DFT results

DFT-r2SCAN gives an O atom (bonded to 1 In and 2 Ga; to 1 In, 2 Ga and 1 Zn without the defect; 3.81 Å from the defect) at interstitial H (charge -1; as a hydroxyl; nearest metals Ga at 2.4 Å, Ga at 2.4 Å, Zn at 2.5 Å, In at 3.1 Å and In at 3.2 Å) in amorphous phase of InGaZnO4 (3 K/ps quench) (remark: such values missed their lab check; a learned potential made the glass; metals trap two of the electrons, and in HSE06 such forms are almost never as stable as charge +1; includes a lasting rearrangement of the glass; the sign means little, as η is near 1) a quadrupole coupling C_Q of ¹⁷O of 4.24 MHz and a field-gradient asymmetry η of 0.90.